First-principles data

Q: What does r²SCAN+U give for CoFe<sub>2</sub>CrO<sub>6</sub> in R3, No. 146?
A: The largest atomic moment is 3.89 μB, the magnetisation is 0.36 T and the lead of parallel spins over the best other order is -137 meV per magnetic atom.

Task: estimate the DFT (PBE) result for Ir2NbGa in P63/mmc.
Answer: volume 16.2 Å³ per atom

Task: estimate the r²SCAN+rVV10 result for Ta<sub>4</sub>VC<sub>5</sub> in C2/m, No. 12 (spin polarisation off).
Answer: density 12.94 g/cm³, cohesive energy 8.36 eV/atom and states at Fermi level 0.34 per eV per atom

Q: What does r²SCAN+rVV10 give for Ca3VN3 in P63/m?
A: The formation energy is -1.27 eV per atom.

Q: What does r²SCAN+U give for MnTeO<sub>3</sub> in Pnma, No. 62?
A: The density is 5.85 g/cm³ and the energy above competing phases is 38 meV/atom.

Task: estimate the r²SCAN+U fit to orders, Monte Carlo result for CrVO3F in Amm2.
Answer: Curie temperature by the fit to orders 202 K

Task: estimate the HSE06 hybrid DFT result for Y<sub>2</sub>HfO<sub>4</sub>Cl<sub>2</sub> in I4/mmm, No. 139.
Answer: calculated least direct gap 6.21 eV

Task: estimate the r2SCAN meta-GGA result for CeIrAl4Si2 in P4/mmm.
Answer: formation energy -0.70 eV per atom

Q: What does r2SCAN meta-GGA give for Ag<sub>2</sub>ZnFeO<sub>4</sub> in P2/m, No. 10?
A: The formation energy is -1.01 eV per atom.

Q: What does r2SCAN meta-GGA give for NaLaFe<sub>2</sub>O<sub>6</sub> in Fm-3m, No. 225?
A: The density is 5.70 g/cm³, the energy above competing phases is 3 meV/atom, the cohesive energy is 5.28 eV/atom and the states at Fermi level is 0.18 per eV per atom.

Task: estimate the r²SCAN+rVV10 result for Ba3H3O in P-31m.
Answer: magnetic moment 0.14 μB per atom

Task: estimate the DFT (PBEsol) result for Cr<sub>3</sub>N in P6<sub>3</sub>22, No. 182.
Answer: volume 9.9 Å³ per atom

Q: What does r²SCAN+rVV10 give for KMnP in P4/nmm, No. 129?
A: The density is 3.10 g/cm³, the energy above competing phases is -137 meV/atom and the cohesive energy is 3.34 eV/atom.

Q: What does r2SCAN meta-GGA give for BeGaAsTe in P-42<sub>1</sub>m, No. 113?
A: The formation energy is -0.43 eV per atom.

Q: What does r²SCAN+U give for CoRuO4 in Cmmm?
A: The largest atomic moment is 0.39 μB, the magnetisation is 0.00 T, the size of the spin polarisation at Fermi level is 0.0 % and the lead of parallel spins over the best other order is -33 meV per magnetic atom.

Q: What does DFT (PBEsol) give for PbBeF<sub>6</sub> in R-3, No. 148?
A: The formation energy is -2.29 eV per atom.